First-principles data

We ran LC-ωPBE-D3(BJ)/SMD//B3LYP-D4 on the Si-Si oxidation step for Si in HF/H2O2/H2O solution (cluster model: SiH2(OH)-SiH3) (3 extra waters included explicitly, relative to the preassociated etchant at 1 M, multistep oxidation path) (remark: this method missed its lab check; the change with temperature is unreliable) and found that its log₁₀(k_TST/s⁻¹) per bond (80 °C, [preassociated etchant] = 1 M) is -6.0.